DFT results

Within RPBE//rev-vdW-DF2, the reaction Rh(EtCp)(cod)* → Rh(cod)* + (EtCp)* on Rh(111) precovered with 1.3 (EtCp) per nm² (1.57 nm² cell, cod: 1,5-cyclooctadiene) (remark: the path may rise further; only an estimate, as no saddle converged; the reactant is unbound in this method, so this means little) is found to have a barrier height from the adsorbed reactant to the transition state of 1.45 eV.